DFT results

ωB97X-D3(BJ) gives the WBr5 + TiCl4 → WBr4Cl + TiBrCl3 TS (ligand exchange, gas phase) (doublet path, step 1 of 2) a Ti-Br distance (bond that the reaction forms) of 3.50 Å and a Ti-Br Mayer bond order (bond that the reaction forms) of 0.06.